DFT results

Σ77 (8-23)[11-2] symmetric tilt grain boundary in bcc W by r²SCAN (remark: not checked against measurements) -> reversible work of separation into plain, relaxed crystal faces 5.20 J/m^2, W_sep (perfect crystal, cleaved on the boundary planes) 8.04 J/m^2
the (21-33) twin boundary in WC-type TaN by r²SCAN (remark: not checked against measurements; a lower structure may exist) -> reversible work of separation into plain, relaxed crystal faces 3.55 J/m^2
the (20-23) twin boundary in WC-type WC by r²SCAN (remark: not checked against measurements) -> reversible work of separation into plain, relaxed crystal faces 5.54 J/m^2, W_sep (perfect crystal, cleaved on the boundary planes) 8.89 J/m^2
the Σ65 (740)[001] symmetric tilt grain boundary in fcc Rh by r²SCAN (remark: not checked against measurements) -> reversible work of separation into plain, relaxed crystal faces 3.95 J/m^2, W_sep (perfect crystal, cleaved on the boundary planes) 5.55 J/m^2
(30-31) twin interface in MoP (WC type) by r²SCAN (remark: not checked against measurements) -> reversible work of separation into plain, relaxed crystal faces 3.06 J/m^2, W_sep (perfect crystal, cleaved on the boundary planes) 4.56 J/m^2
Σ3 (110) twist grain boundary in fcc Al by r²SCAN (remark: not checked against measurements) -> reversible work of separation into plain, relaxed crystal faces 1.61 J/m^2, W_sep (perfect crystal, cleaved on the boundary planes) 2.22 J/m^2
Σ11 (441)/(-2-25)[1-10] asymmetric tilt grain boundary in rock-salt MgO by r²SCAN (remark: not checked against measurements) -> reversible work of separation into plain, relaxed crystal faces 3.82 J/m^2, W_sep (perfect crystal, cleaved on the boundary planes) 6.49 J/m^2
the (21-31) twin boundary in hcp Hf by r²SCAN (remark: not checked against measurements; may depend on the cell's size; the boundary is a wide layer) -> reversible work of separation into plain, relaxed crystal faces 3.21 J/m^2
Σ5 (210)[001] symmetric tilt grain boundary in rock-salt TiC by r²SCAN (remark: not checked against measurements) -> reversible work of separation into plain, relaxed crystal faces 3.35 J/m^2, W_sep (perfect crystal, cleaved on the boundary planes) 5.69 J/m^2
Σ53 (6-41)[11-2] symmetric tilt grain boundary in diamond-cubic Si by r²SCAN (remark: not checked against measurements; may depend on the cell's size) -> reversible work of separation into plain, relaxed crystal faces 2.82 J/m^2
[001] symmetric tilt GB Σ13(510) of bcc-Ta by r²SCAN (remark: not checked against measurements) -> reversible work of separation into plain, relaxed crystal faces 4.16 J/m^2, W_sep (perfect crystal, cleaved on the boundary planes) 5.55 J/m^2
hcp-Zr symmetric tilt GB, GB plane (10-14), tilt axis [1-210] by r²SCAN (remark: not checked against measurements; r2SCAN puts another bulk phase lower; may depend on the cell's size; the boundary is a wide layer) -> reversible work of separation into plain, relaxed crystal faces 3.06 J/m^2